First-principles data

* SiO2 (amorphous), reaction Si-O + H2S → Si-SH + H-O of one molecule with one Si-O bond, lowest identified by screening such bonds: PBE0-D3(BJ) on r²SCAN+rVV10 geometries (remark: barely checked against measurements; a learned potential made the glass; probably about 0.2 eV too low, to judge by coupled cluster on molecules) reaction barrier measured from the free molecule and the empty glass 0.97 eV